Calculated properties

PBEsol gives the (100) surface of ScCo2Si2 [I4/mmm] (7.5 Å film) an average DOS within approximately ±0.2 eV of the Fermi level of 0.677 states/eV per atom.

PW91 predicts that trigonal Fe2Ni(10-10) [P-3m1, trigonal] (10.1 Å thick film) has an average DOS within approximately ±0.2 eV of the Fermi level of 1.014 states/eV per atom, a near-E_F spin polarization of -47.14 % and a max. atomic spin moment m_s of 2.895 μ_B.

LDA gives tetragonal CaFe2PAs(1 0 0) [I4mm, tetragonal] (7.7 Å thick film) (remark: doubtful) an average DOS within approximately ±0.2 eV of the Fermi level of 0.881 states/eV per atom.

LDA gives MnP-type platinum silicide(0 0 1) (11.8 Å thick film) an average DOS within approximately ±0.2 eV of the Fermi level of 0.326 states/eV per atom.

WC predicts that a (111) film of CoSi2 (about 12 Å thick, with Cu for the outermost Si) (remark: doubtful) has an average DOS within approximately ±0.2 eV of the Fermi level of 0.453 states/eV per atom.

PBE gives a (10-10) film of LiAuSn (about 8 Å thick, with Sb for the outermost Sn) an average DOS within approximately ±0.2 eV of the Fermi level of 0.265 states/eV per atom.

PBE+D3(BJ) gives a freestanding sheet of monoclinic NbW2S5Se [Cm, monoclinic] (2-layer stack) an average DOS within approximately ±0.2 eV of the Fermi level of 0.388 states/eV per atom.

r2SCAN predicts that monoclinic ordered Ta0.5Nb0.5Al3(0 1 0) [C2/m, monoclinic] (7.7 Å thick film) has an average DOS within approximately ±0.2 eV of the Fermi level of 0.532 states/eV per atom.

r2SCAN gives a sheet of TiSn2Se6 [C2/m] (2 layers) an average DOS within approximately ±0.2 eV of the Fermi level of 0.141 states/eV per atom.

PBE gives alpha-trititanium pentoxide(0 0 1) (9.7 Å thick film) an average DOS within approximately ±0.2 eV of the Fermi level of 0.461 states/eV per atom.

PBE gives rhombohedral KTiS2(11-20) [R-3m, rhombohedral] (7.3 Å thick film) an average DOS within approximately ±0.2 eV of the Fermi level of 0.423 states/eV per atom, a near-E_F spin polarization of 41.50 % and a max. atomic spin moment m_s of 0.841 μ_B.

PBE predicts that rock-salt titanium nitride(0 0 1) [Fm-3m, cubic] (10.4 Å thick film) has an average DOS within approximately ±0.2 eV of the Fermi level of 0.407 states/eV per atom.